Simulation summary

compound & space group & system & theory & remark & result \\
\hline
reaction Co(Me-amd)2* + H* → Co(Me-amd)* + HMe-amd* on Co/Si-terminated CoSi(100) precovered with 10.2 H per nm² & - & 1.56 nm² cell, HMe-amd: N,N'-dimethylacetamidine, Me-amd: N,N'-dimethylacetamidinate & RPBE//rev-vdW-DF2 & a lower minimum lies just before the saddle; DFT didn't follow the whole path & activation energy E_a (reference: reactants adsorbed separately) 1.33 eV \\
hexagonal La₂O₃ & - & nitrogen-for-oxygen substitution (N_O), N↑ − N↓ equivalent to 1 μB at q = +2 and 0 μB at q = +1 & HSE06 hybrid DFT & one charge is never the lowest (negative U); the host also self-traps holes; such values missed their lab check & emission linewidth at 0 K for hole capture by the +1 charge state 0.48 eV \\
amorphous InZnO_x (In/Zn = 1/1) & - & mean spectrum of 8 random O atoms, quenched structure 6, no defects, broadening of 1 eV, energy axis shifted so the ZnO peak matches experiment & r2SCAN with a full core hole & such values missed their lab check; a learned potential made the glass & rising-edge energy at 0.25 Mb in the O K-edge absorption spectrum 531.79 eV; intensity-weighted mean energy of the O K-edge absorption (528–548 eV) 538.37 eV; position of the only O K-edge absorption peak 534.0 eV \\
fluorinated rutile SnO₂(110) (9.3 F/nm²) & - & reaction Sn* + 4 F* + 3 CH4(g) → Sn vacancy + SnF(CH3)3(g) + 3 HF(g) at a top Sn atom (originally bonded to 5 O and 1 F), periodic surface cell, 1.29 nm² in area & HSE06-D3(BJ)//r2SCAN+rVV10 & r2SCAN+rVV10 missed its lab check on which materials etch; sensitive to the slab's thickness & overall ΔE per removed atom 7.42 eV \\
zincite (ZnO) & - & silver-sodium pair (Ag_Zn–Na_Zn), charge-state-specific ground-state geometry & HSE06 hybrid DFT & the pair may not be bound; not checked against measurements & lowest eigenvalue of the elastic dipole tensor in charge state -2, with the Fermi level at the VBM (positive for lattice expansion) 10.5 eV; elastic dipole P_mid (intermediate eigenvalue, positive for outward expansion of the crystal), charge -2, E_F = VBM 11.8 eV; largest elastic dipole eigenvalue at charge -2, Fermi energy at the valence-band maximum (positive if the lattice expands) 12.2 eV \\
metal–insulator–metal stack of o-Hf₀.₅Zr₀.₅O₂ and two W(001) contacts, enriched in oxygen by 6.0 atoms per nm² & - & O atom (bonded to 1 Si at 1.65 Å, 2 Hf at 2.35 to 2.54 Å and 1 Zr at 2.40 Å; bonded to the added Si; 4.1 Å into the orthorhombic Hf0.5Zr0.5O2 from the electrode's outer plane that the polarization points towards) at Si on Zr's site (3.5 Å into the orthorhombic Hf0.5Zr0.5O2 from the electrode's outer plane that the polarization points towards) in a stack & r2SCAN ΔSCF & atoms' shifts narrowly missed their lab check; one small model of the interface; the stack has a lower, rebuilt form; atoms move off their sites; the oxide's binding energies are probably too high & O 1s CEBE (zero at E_F, scale calibrated to one measured line) 532.40 eV \\
RuSi & Pm-3m & Br migration by the interstitial mechanism, on the way Br takes a site of Si and pushes that atom out & r2SCAN + harmonic transition-state theory & not checked against measurements; the small cell strains the interstitial, raising its energy; the small cell strains the saddle, raising its energy; one saddle of the network is mostly a move of host atoms, with an assumed prefactor; the barrier differs much at the rougher settings that chose the path; most of the impurity would be trapped at vacancies, so a measured diffusivity would be lower & log₁₀[D(100 °C)/(m² s⁻¹)] -22.4; log₁₀[D(400 °C)/(m² s⁻¹)] -15.5; log₁₀[D(800 °C)/(m² s⁻¹)] -12.5; diffusion activation energy Q (from the slope of the Arrhenius plot at 400 °C) 1.11 eV; log10 D_0 (D_0 in m²/s, T = 400 °C) -7.2 \\
H₂O + Ti(OH)(OSiH₃)₃ reaction yielding SiH₃(OH) + Ti(OH)₂(OSiH₃)₂ in water & - & undissociated species, c = 1 mol/L, pure H2O as implicit solvent only & ωB97M-V/SMD//B3LYP-D4 & checked against only a few measurements & reaction free energy at 25 °C 12.1 kJ/mol; electronic energy change of the reaction 27.4 kJ/mol \\
gaseous PCl2(NiPr2) & - & name: dichloro(diisopropylamino)phosphine & ωB97M-V//ωB97X-D3(BJ) & not checked against measurements; the ion is at best metastable & adiabatic ionization energy 8.41 eV \\
gaseous Ir(thd) & - & name: (2,2,6,6-tetramethyl-3,5-heptanedionato)iridium & G0W0@ωB97X-D3(BJ)//ωB97X-D3(BJ) & not checked against measurements & negative of the energy of occupied level 1 relative to vacuum, counted from the highest, degenerate levels grouped 6.6 eV; negative of the energy of occupied level 2 relative to vacuum, counted from the highest, degenerate levels grouped 6.9 eV; negative of the energy of occupied level 3 relative to vacuum, counted from the highest, degenerate levels grouped 7.0 eV; negative of the energy of occupied level 4 relative to vacuum, counted from the highest, degenerate levels grouped 7.8 eV; negative of the energy of occupied level 5 relative to vacuum, counted from the highest, degenerate levels grouped 9.1 eV; negative of the energy of occupied level 6 relative to vacuum, counted from the highest, degenerate levels grouped 10.7 eV \\
Co monomer on Cu(100) with a quarter of the first-layer atoms replaced by Ta & - & - & GGA-PBEsol & the same calculation in r2SCAN+rVV10 missed its lab check on metal adatoms; the adatom is metastable, as it's lower once it enters or rearranges the surface; the adatom is partly embedded, or the surface buckles under it; the added element's arrangement is assumed & E_ads (vs. isolated atom, negative = bound) -5.660 eV \\
otherwise clean InN(11-20) & - & reaction Cl* + H* → HCl(g) (recombinative desorption) at two bonded surface atoms (In-Cl and N-H), 1.40 nm² cell & r2SCAN+rVV10 & - & difference in zero-point energy between the separated products and the reactant state (products minus reactant) -0.15 eV \\
Mg-Zr co-doped wurtzite AlN with 8.33% Mg and 8.33% Zr on the cation sites & - & (0001) film, equibiaxial strain -3%, one SQS realization (Al₄₀Mg₄Zr₄N₄₈), lowest unconstrained path found for polarization switching in 48 f.u. & r2SCAN meta-GGA & not checked against measurements & polarization reversal barrier 86.5 meV per formula unit \\
layered hexagonal (held flat) AlN with Mg on 8.33% of the cation sites and Si on 8.33% of the cation sites & - & clamped to the wurtzite phase's (0001) plane at 0% biaxial strain, one quasi-random Al40Mg4Si4N48 cell & GGA-PBEsol & the same calculation in HSE06 missed its lab check & calculated band-gap energy (counting any defect levels) 3.2 eV \\
Si–N bond-breaking reaction between HF₂⁻ and a cluster mimicking silicon nitride (Si(OH)₃-NHSiH₃) under aqueous conditions & - & 2 added explicit waters, c(etchant) = 1 mol/L, along the associative path & r2SCAN-D4/SMD//B3LYP-D4 & this method missed its lab check & Gibbs free energy of association of the separated reactants into the reactant complex at 25 °C -0.9 kJ/mol; relative Gibbs energy of TS1 (Si-F formation, 25 °C, separated reactants taken as zero) 43.1 kJ/mol; G(first intermediate, adduct) − G(separated reactants) at 25 °C 19.8 kJ/mol; relative Gibbs energy of TS2 (2 H transfers, 25 °C, separated reactants = 0) 40.0 kJ/mol; second-intermediate free energy referenced to the free reactants (adduct, 25 °C) 1.2 kJ/mol; relative Gibbs energy of TS3 (Si-N scission, 25 °C, separated reactants = 0) 3.6 kJ/mol \\
surface-hydroxylated m-HfO₂(1̄11) (2.3 OH_t and 2.3 OH_br per nm²) & - & F atom (bonded to Si, and to Hf of the surface) of intact adsorbed SiF2, adsorbed at a surface density of 0.76 × 10¹⁴ per cm² & r2SCAN+rVV10 & - & bonded F–Si distance 1.69 angstrom; F–Hf(surf) bond length 2.46 angstrom; height above the topmost non-hydrogen atom of the adsorbate-free surface 0.7 angstrom \\